Computed values

Q: What does HISS give for O-vacancy defect near the interface of an amorphous HfO2 film on amorphous InGa3Zn2O8 (6.3 Å into the amorphous InGa3Zn2O8 from interface 1, at a site bonded to 2 Ga + 1 In) (remark: one site in one model; a nearby site is lower; a lower state of another sort isn't counted; a lower structure may be missing; the same calculation in HSE06 missed its lab check)?
A: The transition level above valence band of amorphous InGa3Zn2O8 (+2/0) is 2.48 eV.

Q: What does HISS give for interstitial H near the interface of amorphous Al2O3 on amorphous InGa3Zn2O8 (0.6 Å into the amorphous InGa3Zn2O8 from interface 1, bonded to 1 O at charge +1, bonded to 1 Ga + 1 Zn at charge -1) (remark: one site in one model; one charge is only metastable; the H stays a proton, with its electrons on the stack's own atoms; not converged with the cell's size; the same calculation in HSE06 missed its lab check)?
A: The transition level above valence band of amorphous InGa3Zn2O8 (+1/0) is 6.01 eV.